Calculated properties

[r²SCAN+SOC] LaYBi (space group P4/nmm), (100) surface, 4.6 Å film: workfunction = 3.0 eV
[hybrid DFT (HSE06)] Ge₃Ni₂O₈ (space group C2/m, no. 12), (110) facet, 4.9 Å thin film: theoretical electronic band gap = 3.5 eV
[HISS] Hf₅Ru₄V (space group P4/mmm, no. 123), (110) facet, 9.1 Å thin film (remark: doubtful): workfunction = 4.3 eV
[BEEF-vdW] Co₂PtW (space group I-4m2, no. 119), neutral vacant cobalt site (VCo) (site 2 of 2), 36-site supercell, all Δμ = 0 relative to the elemental phases (remark: doubtful: it includes the strain energy of another functional's geometry): E_form = 1.9 eV
[PET-OMAD-S (machine-learned potential)] IrN₂Sr₂ (space group I4/mmm, no. 139), neutral vacant iridium site (VIr), 25-site supercell, all Δμ = 0 relative to the elemental phases (remark: doubtful: the cell isn't fully relaxed): E_form = 1.5 eV
[WC] Bi₂NiPt (space group P-3m1, no. 164): density of states within about 0.4 eV of the Fermi energy = 0.567 states/eV per atom
[hybrid DFT (HSE06)] Br₂CaHg (space group R-3m, no. 166), (11-20) facet, 10.4 Å thin film (remark: doubtful: the result may owe much to the strain of another method's geometry): theoretical lowest direct bandgap = 3.059 eV
[hybrid DFT (HSE06)] GaTi₂ (space group Cmcm, no. 63), (001) facet, 11.3 Å thin film: density of states within about 0.2 eV of the Fermi energy = 0.788 states/eV per atom